Calculated properties

IrCu2Al intermetallic (F-43m) | r2SCAN+rVV10 | theoretical energy band gap 0.00 eV
calcium gallium silicide Ca2Ga3Si (Cm) | r²SCAN | theoretical energy band gap 0.00 eV
K2CuAuO4 (Amm2), on the lattice of Rb2CuAuO4 | DD-r2SCANH | theoretical energy band gap 3.92 eV
BaIr2Cu intermetallic (R3m), -1.2% biaxial strain in the (0001) plane | r²SCAN | theoretical energy band gap 0.00 eV
niobium zirconium nitride NbZr3N4 (Pmmm) | HSE06 | theoretical energy band gap 0.00 eV
Co2Ge2Si (P-3m1) | HSE06 | theoretical energy band gap 0.00 eV
Al3InP3Sb (Pmm2) | rSCAN | theoretical energy band gap 1.11 eV
zinc-blende aluminum antimonide | RS-DDH | theoretical energy band gap 1.65 eV; vs experiment: band gap 1.6 eV (sphalerite, 298 K)